{"compound": "orthorhombic MnFeSiO4", "space_group": "Pnma", "method": "r²SCAN+U", "electron effective mass along b [m_e]": 0.46, "electron effective mass along c [m_e]": 0.47, "electron m* (∥ a) [m_e]": 0.48}
{"compound": "CrAmOS2", "space_group": "C2/m", "method": "r²SCAN", "electron effective mass along b [m_e]": 4.7, "electron mass 7° off the [101] direction [m_e]": 8.2, "electron mass 27° off the [10−1] direction [m_e]": 24}
{"compound": "monoclinic CsNa(NO3)2", "space_group": "C2/c", "method": "r²SCAN", "electron mass 3° off the [101] direction [m_e]": 3.8, "electron effective mass along b [m_e]": 4.5, "electron mass 11° off the [10−1] direction [m_e]": 13}
{"compound": "triclinic CsMnRu2O8", "space_group": "P-1", "method": "r²SCAN", "electron mass 14° off the [1−10] direction [m_e]": 2.6, "electron mass 12° off the [110] direction [m_e]": 5.4, "effective electron mass along c* [m_e]": 46}
{"compound": "rhombohedral TlAl3(BO3)4", "space_group": "R32", "method": "r²SCAN", "electron effective mass in the ab plane [m_e]": 0.52, "electron effective mass along c [m_e]": 0.64}
{"compound": "CsRbTlCl3", "space_group": "P21/m", "method": "r²SCAN+rVV10", "electron effective mass along b [m_e]": 0.59, "electron effective mass in a direction tilted 18 degrees from the perpendicular to the ab plane [m_e]": 36}
{"compound": "orthorhombic Li5AlCl8", "space_group": "Cmmm", "method": "r²SCAN", "electron effective mass along c [m_e]": 0.74, "electron m* (∥ a) [m_e]": 0.85, "electron effective mass along b [m_e]": 1.9}
{"compound": "monoclinic Sr7Mn4O15", "space_group": "P21/c", "method": "r²SCAN+U", "electron effective mass along c [m_e]": 2.8, "electron effective mass along b [m_e]": 8.2}
{"compound": "orthorhombic Dy3O4Br", "space_group": "Cmcm", "method": "r²SCAN", "electron m* (∥ a) [m_e]": 0.33, "electron effective mass along c [m_e]": 0.45, "electron effective mass along b [m_e]": 0.56}
{"compound": "orthorhombic Sm7VO4Se8", "space_group": "Pbam", "method": "r²SCAN", "electron effective mass along c [m_e]": 5.0}
{"compound": "triclinic C16H12N2S4", "space_group": "P-1", "method": "r²SCAN+rVV10", "electron mass 15° off the [101] direction [m_e]": 1.8, "effective mass of electrons at an angle of 22° to the normal of the (100) plane [m_e]": 5.7, "m_e* at 25° from the (010) plane normal [m_e]": 7.7}
{"compound": "Fr2MnV2O6Br2", "space_group": "Cmm2", "method": "r²SCAN+U", "electron m* (∥ a) [m_e]": 12, "electron effective mass along b [m_e]": 28}
{"compound": "monoclinic K3NpS4", "space_group": "P2/c", "method": "r²SCAN+rVV10", "electron effective mass along c [m_e]": 2.0, "electron effective mass along b [m_e]": 11}
{"compound": "orthorhombic SrSn2Te3", "space_group": "Immm", "method": "r²SCAN+rVV10", "electron effective mass along b [m_e]": 0.051, "electron m* (∥ a) [m_e]": 0.74, "electron effective mass along c [m_e]": 2.0}
{"compound": "Ho3Si3O10F", "space_group": "P21/c", "method": "r²SCAN", "electron mass 13° off the [101] direction [m_e]": 0.49, "electron effective mass along b [m_e]": 0.50, "electron mass 18° off the [10−1] direction [m_e]": 0.55}
{"compound": "monoclinic C4H3FN2O2", "space_group": "P21/c", "method": "r²SCAN+rVV10", "electron effective mass along b [m_e]": 3.1, "effective mass of electrons at an angle of 3° to the normal of the (100) plane [m_e]": 3.6, "effective mass of electrons at an angle of 3° to the crystallographic c axis [m_e]": 13}
{"compound": "monoclinic Rb6AuI2Br3", "space_group": "C2/m", "method": "r²SCAN+rVV10", "electron effective mass along b [m_e]": 0.47, "electron effective mass along c [m_e]": 1.2, "m_e* (⊥ bc) [m_e]": 21}
{"compound": "trigonal LaGaV2O8", "space_group": "P-3m1", "method": "r²SCAN", "electron effective mass in the ab plane [m_e]": 2.9, "electron effective mass along c [m_e]": 33}
{"compound": "orthorhombic Ba3AlS4Br", "space_group": "Pnma", "method": "r²SCAN+rVV10", "electron effective mass along c [m_e]": 0.70, "electron m* (∥ a) [m_e]": 0.78, "electron effective mass along b [m_e]": 0.92}
{"compound": "monoclinic Cr2P3TeO12", "space_group": "Cc", "method": "r²SCAN+U", "electron effective mass in a direction tilted 9 degrees from the perpendicular to the ab plane [m_e]": 4.2, "electron effective mass along b [m_e]": 11, "m_e* at 9° from a [m_e]": 12}
{"compound": "monoclinic Pb2PdCl6", "space_group": "P21/c", "method": "r²SCAN+rVV10", "effective mass of electrons at an angle of 2° to the crystallographic c axis [m_e]": 3.3, "electron effective mass along b [m_e]": 4.0, "effective mass of electrons at an angle of 2° to the normal of the (100) plane [m_e]": 17}
{"compound": "Na3Y(PO4)2", "space_group": "C2/m", "method": "r²SCAN", "electron mass 9° off the [10−1] direction [m_e]": 0.49, "electron mass 4° off the [101] direction [m_e]": 0.53, "electron effective mass along b [m_e]": 0.55}
{"compound": "monoclinic Bi2MgMnS4Cl2", "space_group": "C2/m", "method": "r²SCAN", "electron effective mass along b [m_e]": 0.28, "electron mass 11° off the [10−1] direction [m_e]": 1.0, "electron mass 5° off the [101] direction [m_e]": 1.9}
{"compound": "triclinic C11H7NO6", "space_group": "P-1", "method": "r²SCAN+rVV10", "electron effective mass m_e* (14° off the b-axis) [m_e]": 2.5, "effective mass of electrons at an angle of 17° to the crystallographic c axis [m_e]": 20, "effective mass of electrons at an angle of 17° to the normal of the (100) plane [m_e]": 25}
{"compound": "monoclinic Bi2(SO4)3", "space_group": "P21/c", "method": "r²SCAN", "electron mass 2° off the [10−1] direction [m_e]": 1.4, "electron effective mass along b [m_e]": 2.5, "effective mass of electrons at an angle of 24° to the normal of the (100) plane [m_e]": 3.8}
{"compound": "monoclinic Na2Mn(AsO4)(CO3)", "space_group": "P21/m", "method": "r²SCAN+U", "electron effective mass along b [m_e]": 0.65, "electron effective mass along c [m_e]": 8.0, "electron m* (∥ a) [m_e]": 40}
{"compound": "K2Ca(SO4)2·H2O", "space_group": "P21/m", "method": "r²SCAN", "electron effective mass along b [m_e]": 0.54, "effective mass of electrons at an angle of 20° to the normal of the (100) plane [m_e]": 0.55, "effective mass of electrons at an angle of 20° to the crystallographic c axis [m_e]": 0.58}
{"compound": "triclinic C11H18N2O3S2", "space_group": "P-1", "method": "r²SCAN+rVV10", "m_e* at 2° from a [m_e]": 1.3, "m_e* at 4° from the (010) plane normal [m_e]": 2.8}
{"compound": "RbCrF4", "space_group": "C2/c", "method": "r²SCAN+U", "electron effective mass along b [m_e]": 1.0, "electron effective mass along c [m_e]": 1.0}
{"compound": "monoclinic Sr3SbAs", "space_group": "P21/c", "method": "r²SCAN+rVV10", "electron mass 2° off the [101] direction [m_e]": 0.21, "m_e* along [10−1] [m_e]": 0.23, "electron effective mass along b [m_e]": 0.39}
{"compound": "monoclinic SrSnS2", "space_group": "Cm", "method": "r²SCAN+rVV10", "electron effective mass along b [m_e]": 0.11, "effective mass of electrons at an angle of 5° to the normal of the (100) plane [m_e]": 0.21, "effective mass of electrons at an angle of 5° to the crystallographic c axis [m_e]": 0.77}
{"compound": "PdC10N2H10Cl6", "space_group": "P-1", "method": "r²SCAN+rVV10", "electron mass 17° off the [1−1−1] direction [m_e]": 2.7, "electron effective mass m_e* (10° off the b-axis) [m_e]": 3.2, "electron mass 14° off the [101] direction [m_e]": 33}